crystal & space group & theory & result \\
\hline
Y2Pt3Cu & P63/mmc & r²SCAN & imaginary part of the interband dielectric function at 3 eV 13; imaginary part of the interband dielectric function at 5 eV 6.8 \\
hexagonal Cs2CuH3 & #194 & HSE06 & theoretical lowest direct bandgap 3.30 eV; theoretical energy gap including spin-orbit interaction 2.93 eV \\
triclinic AgCoF4 & #2 & HSE06 & magnitude of the largest Co magnetic moment within atomic spheres 3.07 Bohr magnetons; magnitude of the largest F magnetic moment within atomic spheres 0.19 Bohr magnetons \\
rhombohedral BrCa2CuO2 & #166 & r²SCAN & theoretical energy band gap 3.11 eV \\
wolframite-type NaO8ScW2 & - & r²SCAN & me*[001] 1.6 m_e; electron effective mass along [010] 4.9 m_e \\
tetragonal CaO4S & #141 & r²SCAN & S NQCC (absolute value) 0.012 MHz; highest NQR transition frequency for S 0.006 MHz; zz component of the O electric-field-gradient tensor in its principal axis system 13.9 ×10²¹ V/m²; asymmetry parameter η of the O EFG tensor 0.04; O NQCC (absolute value) 8.60 MHz; highest NQR transition frequency for O 2.58 MHz \\
orthorhombic Al2NiZr & #62 & r²SCAN & shortest Ni–Al bond length 2.40 Å; shortest Zr–Ni bond length 2.64 Å \\
tetragonal Ba4F10Pb & #139 & r²SCAN & energy separation between the two highest valence bands 1.28 eV \\